CsAc3SbAsTe2 (P2/m, No. 10) was studied in r2SCAN+rVV10, where its calculated density equals 6.50 g/cm³, its E_hull (compound itself excluded from the hull) equals 26 meV per atom and its energy of cohesion equals 4.58 eV atom⁻¹.